Formula & experiment & Method & Computed least direct gap [eV] & Computed band gap with spin-orbit coupling [eV] & Density [g/cm³] & Energy above competing phases [meV/atom] \\
\hline
tetragonal barium titanate & smallest direct gap 3.05 eV (298 K, optical absorption), band gap 3.2 eV (tetragonal, approximate), density 5.9 g/cm³ & hybrid DFT (HSE06) & 3.89 & 3.37 & 6.00 & -26 \\